DFT results

crystal & symmetry & system & functional & remark & result \\
\hline
CBr$_3$F$_3$Ge & C2/m, no. 12 & - & ωB97X & - & calculated smallest direct gap 9.822 eV \\
CuInSn$_2$O$_6$ & R3, no. 146 & +2% strain applied along the [11$\bar{2}$0] axis & MACE-MPA-0 (machine-learned potential) & - & energy relative to the unstrained cell 2.604 meV/atom; uniaxial stress, positive in tension 3.300 GPa \\
V2CrRh5 & Imm2 & - & PET-OMat-S (machine-learned potential) & - & volume 13.6 Å³/atom \\
Ba$_2$IrO$_6$ & Fm$\bar{3}$m, no. 225 & - & MS-PBEl & - & formation energy -1.52 eV/atom \\
octafluoronaphthalene (C$_{10}$F$_8$) & - & +2.4% strain applied along the [010] axis & rVV10 & - & energy relative to the unstrained cell 0.102 meV/atom; uniaxial stress, positive in tension 0.152 GPa \\
YLuN$_2$ & P$\bar{3}$m1, no. 164 & under 8 GPa & MS1 & doubtful & extinction coefficient at 589 nm 0.843 \\
C$_4$H$_{16}$B$_5$NO$_{11}$ & P1, no. 1 & under biaxial strain of -0.75% in the (001) plane & PBEsol+D3 & - & mean electron effective mass 0.72 m_e \\
ordered Zr$_2$ZnIn$_{0.25}$Ga$_{0.75}$ & Immm, no. 71 & under biaxial strain of -3% in the (010) plane & GGA-PBEsol & - & volume 17.9 Å³/atom \\
Zn$_7$S$_5$SeTe & R3m, no. 160 & - & PET-MAD-S 1.6 (machine-learned potential) & without LO-TO splitting & highest zone-center phonon frequency 343 cm-1 \\
CO$_2$ & P4$_2$/mnm, no. 136 & under 3 GPa & HSE06+D3 & - & calculated band gap 8.47 eV \\
Ti$_4$PdCu & P4/mmm, no. 123 & - & EAM (force field) & doubtful: it relaxed to a cell whose proportions differ from the given one's by over 8% & lowest optical phonon at the zone centre (negative if imaginary) 101.4 cm⁻¹ \\
LaGe$_4$C$_4$ & P$\bar{6}$m2, no. 187 & - & PET-OMAD-S (machine-learned potential) & - & volume 19.5 Å³/atom \\